Computed values

| crystal | symmetry | case | theory | strain normal to the (110) plane [%] |
|---|---|---|---|---|
| BaSrTi2O6 | P4mm | -2% biaxial strain in the (110) plane | GGA-PBEsol | 1.214 |
| TiTaRu$_{2}$ | P4/mmm | -2% isotropic strain within the (110) plane | GGA-PBEsol | 2.258 |
| SrCaCo$_{2}$O$_{4}$ | I4/mmm | -0.75% isotropic strain within the (110) plane | GGA-PBE | 0.591 |
| ThCr2Si2-type LaCo$_{2}$P$_{2}$ | - | +3% isotropic strain within the (110) plane | GGA-PBEsol | -2.160 |
| RuNiSi$_{4}$ | P4/mmm | +1.5% isotropic strain within the (110) plane | GGA-PBE | -1.982 |
| Hf2AuCuSi4 | P-4m2 | -0.8% biaxial strain in the (110) plane | GGA-PBEsol | 0.461 |
| yttrium oxide | P$\bar{4}$2$_{1}$c | +2.4% isotropic strain within the (110) plane | r²SCAN | -1.781 |
| Ruddlesden-Popper Sr$_{3}$Fe$_{2}$O$_{6}$ | - | -1.2% isotropic strain within the (110) plane | GGA-PBE | 0.596 |
| ZrWTe$_{8}$ | P422 | -2% isotropic strain within the (110) plane | GGA-PBEsol | 1.090 |
| ScNbSn$_{4}$ | I422 | +1.5% isotropic strain within the (110) plane | GGA-PBEsol | -0.996 |
| InLiO | P4/mmm | -1.6% isotropic strain within the (110) plane | DFT-LDA | 1.831 |
| V$_{2}$CN | P4/mmm | -1.6% isotropic strain within the (110) plane | GGA-PBE | 0.735 |
| HfZrAs$_{3}$Se | P4mm | +3% isotropic strain within the (110) plane | DFT-LDA | -1.456 |
| Ba$_{2}$SrCaTi$_{4}$O$_{12}$ | I4/mmm | +1% isotropic strain within the (110) plane | DFT-LDA | -0.717 |
| Sr$_{2}$HfTiO$_{6}$ | P4/mmm | +4.5% isotropic strain within the (110) plane | GGA-PBEsol | -1.949 |
| Ba$_{3}$TiO$_{5}$ | I4/mcm | +0.5% isotropic strain within the (110) plane | GGA-PBE | -0.445 |
| Cu6TaNbTe8 | P-42m | +1.6% biaxial strain in the (110) plane | GGA-PBEsol | -0.914 |
| rutile WO2 | P42/mnm | -1% biaxial strain in the (110) plane | GGA-PBEsol | 0.260 |
| Co$_{3}$Ni$_{3}$PdZn | P4mm | -1% isotropic strain within the (110) plane | GGA-PBEsol | 1.208 |
| Cu$_{2}$CdTiS$_{4}$ | I$\bar{4}$2m | -0.75% isotropic strain within the (110) plane | GGA-PBEsol | 0.845 |
| ordered Hf$_{0.25}$Zr$_{0.75}$O$_{2}$ | I$\bar{4}$2m | -1.5% isotropic strain within the (110) plane | GGA-PBEsol | 1.214 |
| HgZn$_{2}$Sn$_{3}$P$_{6}$ | P$\bar{4}$m2 | +1% isotropic strain within the (110) plane | GGA-PBE | -1.034 |
| BaPdF$_{4}$ | I4/mcm | -2.25% isotropic strain within the (110) plane | GGA-PBE | 2.254 |
| L10 IrMn | P4/mmm | -2.4% biaxial strain in the (110) plane | GGA-PBE | 1.767 |
| Sr3ZrTi2O9 | P4/mmm | +1% biaxial strain in the (110) plane | r²SCAN | -0.645 |
| BaSrTiRuO$_{6}$ | P4mm | -0.75% isotropic strain within the (110) plane | GGA-PBE | 0.514 |
| YSc$_{2}$N$_{3}$ | I4/mmm | -0.75% isotropic strain within the (110) plane | GGA-PBEsol | 0.373 |
| LiMg6InO8 | P4/mmm | +1.5% biaxial strain in the (110) plane | GGA-PBE | -0.660 |
| HfWTi$_{2}$O$_{8}$ | P$\bar{4}$m2 | +1% isotropic strain within the (110) plane | GGA-PBE | -0.950 |
| CuInTe2 | I-42d | +1.5% biaxial strain in the (110) plane | GGA-PBE | -1.058 |
| K$_{2}$NaScF$_{6}$ | P4/mmm | -0.8% isotropic strain within the (110) plane | GGA-PBE | 0.460 |
| MnCoAl$_{2}$ | P4/mmm | -2.4% isotropic strain within the (110) plane | GGA-PBEsol | 2.422 |